First-principles data

When the point defect S_O (site 8 of 8) in ordered Mg₀.₂₅Zn₀.₇₅WO₄ in P2 (1 in 32) is calculated with HSE06, the substitution energy is 3.63 eV. When the point defect Sb_P (4-fold site) in RbZn₄P₃ in R-3m (1 in 12) is calculated with vdW-DF-cx (remark: doubtful: it includes the strain energy of another functional's geometry), the substitution energy is 1.07 eV. We ran r2SCAN on the point defect Pb_In in ordered In₀.₅Ga₀.₅BP₂ in Amm2 (1 in 4) and found that its substitution energy is 2.11 eV. We ran r2SCAN+SOC on As substituting for P (next to 3 Al and 1 Ga) in Ga2AlPSb2 in P1 (1 in 6) (remark: doubtful: it includes the strain energy of another functional's geometry) and found that its substitution energy is 0.00 eV. We ran r2SCAN on the point defect Zn_Cd in Mg₂CdSe₂Te in Cm (1 in 6) and found that its substitution energy is 0.03 eV. When Au substituting for Ir (site 2 of 5) in Hf3VIr12 in P4/mmm (1 in 24) is calculated with PET-MAD-S 1.6 (machine-learned potential), the substitution energy is 1.24 eV. When K substituting for Sr (site 2 of 2) in Sr2CuSi in R3m (1 in 26) is calculated with r2SCAN, the substitution energy is 1.04 eV. We ran SevenNet-0 (machine-learned potential) on Se substituting for Te in Y5Ni2Te in Fmmm (1 in 4) and found that its substitution energy is -0.10 eV. When the point defect Cd_Mg in Ca₂MgCu₄ in I4/mcm (1 in 4) is calculated with r2SCAN, the substitution energy is 0.10 eV. We ran PBEsol on the point defect N_C (site 1 of 2) in Hf₄C₃O in Cmmm (1 in 12) and found that its substitution energy is -1.63 eV. When O substituting for F in SrCuF4 in I4/mcm (1 in 16) is calculated with r2SCAN, the substitution energy is 3.47 eV. When the point defect Rh_Ir in Cs₃IrO₄ in I4/mmm (1 in 4) is calculated with PBEsol, the substitution energy is 1.09 eV.